DFT results

WNb₂CN₂ [P3m1] by PBE -> E_form -0.76 eV atom⁻¹
ordered In₀.₂₅Ga₀.₇₅Se [P3m1], bismuth on the selenium site (site 4 of 4), substituted fraction x = 1/16 by r2SCAN+D3(BJ) -> substitutional energy 2.29 eV
Sc2GaN3 [P-3m1] by PBEsol -> E_form -1.43 eV atom⁻¹
Ru₅Mo [P6̄m2] by LDA -> cell length a 2.692 Å, c-axis lattice parameter 12.82 Å
ordered Mg₀.₇₅Zn₀.₂₅O [Pm3̄m] by PBEsol -> static relative permittivity 12.7
Hf2SSeTe2 [Cm], I substituting for S (site 2 of 2), 1 in 4 by PBE+D3(BJ) -> cell length a 26.59 Å, unit-cell edge length b 3.782 Å, c-axis lattice parameter 6.553 Å, mean distance between the dopant and its 3 nearest neighbours 2.936 Å, change in cell volume per atom 1.697 %
TiP-type ZrAs [P6₃/mmc], neutral hydrogen at an interstitial site, supercell of 32 atoms, under zirconium-rich conditions by LDA (remark: doubtful: it includes the strain energy of another functional's geometry) -> E_f 0.31 eV
Ga6P3Sb2As [C2], (100) surface, 12.3 Å film by r2SCAN+SOC (remark: doubtful: it includes the strain energy of another functional's geometry) -> γ_surf 0.62 J m-2
ReRu3 [P63/mmc], Cd substituting for Re, 1 in 6 by PBE -> average DOS within approximately ±0.4 eV of the Fermi level 0.881 states/eV per atom
(110) WTiSi₄ surface [F222], t_film = 6.0 Å by LDA -> E_vac − E_F 4.52 eV
AlMoTi₂ [Fm3̄m] by PET-OMAD-S (machine-learned potential) -> volume 15.4 Å^3/atom
B2 CdSr by r2SCAN -> average DOS within approximately ±0.2 eV of the Fermi level 0.686 states/eV per atom, mean Fermi speed 6.313 10⁵ m/s
(100) Al₃AgLa surface [I4mm], t_film = 13.1 Å by PBE -> E_vac − E_F 3.93 eV
HgCd₂Te₃ [Pm], indium on the cadmium site (site 4 of 4), substituted fraction x = 1/8 by PBEsol -> substitutional energy 0.64 eV
beta-NaFeO2-type MgSiN₂, aluminum on the silicon site, 25% Al doping by PBEsol (remark: doubtful: the moment doesn't fit the electron count, so bands are partly filled on this k-mesh) -> total magnetic moment per cell 0.825 Bohr magnetons, largest local magnetic moment (spin contribution) 0.095 Bohr magnetons
Al₄Rh₃Ru [Im3̄m] by PBEsol -> aggregate compressional wave velocity V_P 6.801 km s⁻¹, transverse sound velocity v_t of the polycrystalline aggregate 3.866 km s⁻¹, Debye temperature from elastic wave velocities 542.8 K
(112̄0) InAg surface [P6̄m2], t_film = 9.5 Å by PET-MAD-S 1.6 (machine-learned potential) -> γ_surf 0.52 J m-2
HfCoNiSi2 [I-4m2], As substituting for Si, 1 in 10 by r2SCAN+rVV10 -> average DOS within approximately ±0.4 eV of the Fermi level 0.397 states/eV per atom, spin polarization near E_F -1.70 %, total magnetic moment per cell 5.799 Bohr magnetons, largest local magnetic moment (spin contribution) 0.874 Bohr magnetons
CuPt-ordered Ga2AsSb [R3m], (11-20) surface, 4.2 Å film by PBE -> ionisation energy 5.04 eV
ordered GaTe₀.₇₅Se₀.₂₅ [P3m1], neutral antisite gallium on the tellurium sublattice (site 2 of 3), 32-atom supercell, referenced to the pure elements by PBE+D3(BJ) -> E_f 2.01 eV
Pb₂Sn₂P₂BrCl [P2/m] by PBE0 (remark: doubtful: it includes the strain energy of another functional's geometry) -> alloy formation enthalpy from the P2/m parent compounds SnPbPBr and SnPbPCl -2.118 meV per atom
β-H₂CoO₂, two-dimensional (2D) nanosheet, 2-layer by rev-vdW-DF2 (remark: doubtful: the average over energy may be far from the value at the Fermi level itself, and can even change the other way) -> average DOS within approximately ±0.2 eV of the Fermi level 0.883 states/eV per atom
(010) Ga₃As₂Sb surface [Imm2], t_film = 6.2 Å by revPBE (remark: doubtful: it includes the strain energy of another functional's geometry) -> γ_surf 0.50 J m-2
NbAsO₅ [Pnma] by PBE -> calculated E_gap 2.47 eV